Simulation summary

| Compound | Space group | System | Theory | Remark | Result |
|---|---|---|---|---|---|
| BaSrSn₂Te₄ | P2/m, No. 10 | - | GGA-PBEsol | doubtful | low-frequency dielectric constant 32.9 |
| CTiV | P3m1, No. 156 | m/n superlattice, m = 1, n = 1 | PET-MAD-S 1.6 (machine-learned potential) | - | highest phonon frequency at q = 0 for the cell used in the calculation 641.1 cm⁻¹ |
| strontium pyroniobate (Sr₂Nb₂O₇) | C2/m, No. 12 | - | PET-OMAD-S (machine-learned potential) | - | G_Hill 23.55 GPa; modulus of elasticity (Hill average) 64.49 GPa; Poisson's ratio (Voigt–Reuss–Hill average) 0.369; longitudinal wave velocity of the polycrystalline aggregate 5.283 km s⁻¹; transverse sound velocity vt of the polycrystalline aggregate 2.407 km s⁻¹; elastic Debye temperature θD 310.8 K |
| Ca₂Pt₂Ga | Immm, No. 71 | keeping the Ca₂Pt₂Sn lattice | PET-MAD-S 1.6 (machine-learned potential) | without LO-TO splitting | highest Γ-point phonon frequency 201 cm⁻¹ |
| YAgSe₂ | C2, No. 5 | keeping the YAgS₂ lattice | r²SCAN | - | theoretical minimum vertical band gap 2.191 eV |
| GaAl₂PAs₂ | P3m1, No. 156 | - | PBEsol+D3 | - | cell volume per atom 21.8 Å^3/atom |
| SrAgPdSi₂ | I4̄m2, No. 119 | - | HSE | - | cell volume per atom 19.3 Å^3/atom |
| Mg₂Hg₂STe₃ | Pmm2, No. 25 | - | GGA-PBEsol | - | transverse sound velocity vt of the polycrystalline aggregate 1.516 km s⁻¹; elastic Debye temperature θD 161.4 K |
| 3R-YCuO₂ | - | +2.4% (0001) biaxial strain, out-of-plane dimension fixed | B3LYP | - | theoretical minimum vertical band gap 4.686 eV |
| SrLa2Se2F4 | I4/mmm | - | vdW-DF2 | - | cell volume per atom 20.6 Å^3/atom |
| In₂GeO | I4̄2d, No. 122 | - | HSE | - | theoretical E_gap 0.00 eV |
| MgZnO2 | R3m | -1% biaxial strain in the (0001) plane | rigid-ion Morse (force field) | - | cell volume per atom 11.7 Å^3/atom |